First-principles data

At the r²SCAN+rVV10 level, (3-aminopropyl)triethoxysilane adsorbed on hydroxylated monoclinic HfO2(-111), with 2.3 terminal OH and 2.3 bridging OH per nm² (molecular adsorbate, areal density 0.76 nm⁻²) (remark: partly dissociated, with a bond stretched by over 18%; a bond of the surface opens) shows a d$_{min}$(N_ads-Hf_surf) of 2.35 angstrom, a d$_{min}$(O_ads-Hf_surf) of 2.07 angstrom, a d$_{min}$(Si_ads-O_surf) of 1.69 angstrom, a shortest donor-H-to-acceptor distance in O-H···O hydrogen bonds from the surface of 1.87 angstrom, a largest Si-O bond length change upon adsorption of 0.306 angstrom and a largest Si-C bond length change upon adsorption of 0.073 angstrom.